First-principles data

According to optB88-vdW on rev-vdW-DF2 geometries, an ordered monolayer of the thiol C10H5F17S (R-SH → RS* + ½ H2, R = 1H,1H,2H,2H-perfluorodecyl) on bare Cu(111) (3.64 molecules per nm², 2 per cell) (remark: this kind of calculation missed its lab check; without the metal adatoms that real thiolates bind; such changes were mostly too negative; noisy by about 0.05 eV) has a work function shift relative to the uncoated surface of 0.23 eV.